OH-terminated amorphous SiO2 (4.1 OH nm⁻²), reaction [C2H3O2]* + HfCp(OMe)3 → OMe* + [C2H3O2]Hf(C5H5)(OMe)2 (HfCp(OMe)3 = (cyclopentadienyl)trimethoxohafnium) at a full inhibitor layer of acetic acid (bound by AcOH + OH* → C2H3O2* + H2O; 3.4 per nm²), less one molecule per cell,, 1.45 nm² cell, gas at 10 Pa by transition-state theory on r2SCAN+rVV10 (remark: not checked against measurements; one patch of a glass that a learned potential made; the slab has a lower form; with estimated vibrations) → base-10 logarithm of the per-site net rate in s⁻¹ at 150 °C, assuming no competing reactions -5.0, base-10 logarithm of the per-site net rate in s⁻¹ at 250 °C, assuming no competing reactions -5.0, base-10 logarithm of the per-site net rate in s⁻¹ at 350 °C, assuming no competing reactions -5.0
amorphous Si3N4 film surface with NH2 and NH site densities of 4.3 and 4.3 nm⁻², respectively, reaction [C2H3O2]* + HfCp(OMe)3 → OMe* + [C2H3O2]Hf(C5H5)(OMe)2 (HfCp(OMe)3 = (cyclopentadienyl)trimethoxohafnium) at a full inhibitor layer of acetic acid (bound by AcOH + NH2* → C2H3O2* + NH3; 4.3 per nm²), less one molecule per cell,, 1.16 nm² cell, gas at 10 Pa by transition-state theory on r2SCAN+rVV10 (remark: not checked against measurements; its edge-sharing tetrahedra may be unusually reactive; one patch of a glass that a learned potential made; the slab has a lower form; with estimated vibrations) → base-10 logarithm of the per-site net rate in s⁻¹ at 150 °C, assuming no competing reactions -14.2, base-10 logarithm of the per-site net rate in s⁻¹ at 250 °C, assuming no competing reactions -12.7, base-10 logarithm of the per-site net rate in s⁻¹ at 350 °C, assuming no competing reactions -11.7
bare W(110), reaction [C5H4N]* + Hf(NMe2)4 → NMe2* + [C5H4N]Hf(NMe2)3* (Hf(NMe2)4 = tetrakis(dimethylamido)hafnium) at a full inhibitor layer of pyridine (bound by pyridine → C5H4N* + ½ H2; 4.7 per nm²), 1.48 nm² cell, gas at 10 Pa by transition-state theory on rev-vdW-DF2//r2SCAN+rVV10 (remark: not checked against measurements; from a constrained structure, not a true saddle; the final products' energy is unknown; with estimated vibrations) → base-10 logarithm of the per-site net rate in s⁻¹ at 150 °C, assuming no competing reactions -54.3, base-10 logarithm of the per-site net rate in s⁻¹ at 250 °C, assuming no competing reactions -45.3, base-10 logarithm of the per-site net rate in s⁻¹ at 350 °C, assuming no competing reactions -39.1
amorphous Al2O3 with 7.2 OH per nm², reaction O-H* + Si2H6 → O-SiH3* + SiH4, 1.11 nm² cell, gas at 10 Pa by transition-state theory on optB88-vdW//r2SCAN+rVV10 (remark: r2SCAN+rVV10 missed its lab check on sticking probabilities; includes a surface proton's move; one patch of a glass that a learned potential made; other bonds change too; the slab has a lower form) → base-10 logarithm of the per-site net rate in s⁻¹ at 150 °C, assuming no competing reactions -4.5, base-10 logarithm of the per-site net rate in s⁻¹ at 250 °C, assuming no competing reactions -3.6, base-10 logarithm of the per-site net rate in s⁻¹ at 350 °C, assuming no competing reactions -3.1, base-10 logarithm of the per-site net rate in s⁻¹ at 450 °C, assuming no competing reactions -2.6
amorphous HfO2 with 6.7 OH per nm², reaction Zr(NMe2)4 → ZrC8H24N4(H)* (in which the surface's O-H bond parts, with what it took from the surface in brackets; Zr(NMe2)4 = tetrakis(dimethylamido)zirconium), 1.19 nm² cell, gas at 10 Pa by transition-state theory on rev-vdW-DF2//r2SCAN+rVV10 (remark: this method missed its lab check on sticking probabilities; from a constrained structure, not a true saddle; one patch of a glass that a learned potential made; the product can fall back, so it assumes a further step that takes 1 s; with estimated vibrations) → base-10 logarithm of the per-site net rate in s⁻¹ at 150 °C, assuming no competing reactions 4.2, base-10 logarithm of the per-site net rate in s⁻¹ at 250 °C, assuming no competing reactions 1.5, base-10 logarithm of the per-site net rate in s⁻¹ at 350 °C, assuming no competing reactions -2.1, base-10 logarithm of the per-site net rate in s⁻¹ at 450 °C, assuming no competing reactions -4.6
bare Mo(110) surface, reaction Ru(tmm)(CO)3 → Ru(tmm)(CO)2* + CO* (Ru(tmm)(CO)3 = tricarbonyl(trimethylenemethane)ruthenium) at a full inhibitor layer of trimethoxy(propyl)silane (bound by Si(nPr)(OMe)3 → SiC5H13O2* + CH2O* + ½ H2; 2.0 per nm²), 1.54 nm² cell, gas at 10 Pa by transition-state theory on r2SCAN+rVV10 (remark: not checked against measurements; from a constrained structure, not a true saddle; the inhibitors move aside, over an unknown barrier; the product can fall back, so it assumes a further step that takes 1 s; the top may be a constrained point on the way into the layer; with estimated vibrations) → base-10 logarithm of the per-site net rate in s⁻¹ at 150 °C, assuming no competing reactions -5.2, base-10 logarithm of the per-site net rate in s⁻¹ at 250 °C, assuming no competing reactions -4.8, base-10 logarithm of the per-site net rate in s⁻¹ at 350 °C, assuming no competing reactions -5.5
bare Ru(0001) surface, reaction IiPr → C9H15N2* + H* (by C-H scission; IiPr = 1,3-diisopropylimidazol-2-ylidene), 1.01 nm² cell, gas at 10 Pa by transition-state theory on r2SCAN+rVV10 (remark: this method missed its lab check on sticking probabilities; assumes that the H is carried off; crowded by its periodic images) → base-10 logarithm of the per-site net rate in s⁻¹ at 150 °C, assuming no competing reactions 4.3, base-10 logarithm of the per-site net rate in s⁻¹ at 250 °C, assuming no competing reactions 4.3, base-10 logarithm of the per-site net rate in s⁻¹ at 350 °C, assuming no competing reactions 4.2, base-10 logarithm of the per-site net rate in s⁻¹ at 450 °C, assuming no competing reactions 4.2
Si(100)-(2×1), with one NH2 and one H on each dimer, and every NH2 on the same side of the row, reaction NH2* + aniline → NHPh* + NH3, 1.18 nm² cell, gas at 10 Pa by transition-state theory on rev-vdW-DF2//r2SCAN+rVV10 (remark: this method missed its lab check on sticking probabilities; with estimated vibrations) → base-10 logarithm of the per-site net rate in s⁻¹ at 150 °C, assuming no competing reactions -9.9, base-10 logarithm of the per-site net rate in s⁻¹ at 250 °C, assuming no competing reactions -8.2, base-10 logarithm of the per-site net rate in s⁻¹ at 350 °C, assuming no competing reactions -7.1, base-10 logarithm of the per-site net rate in s⁻¹ at 450 °C, assuming no competing reactions -6.3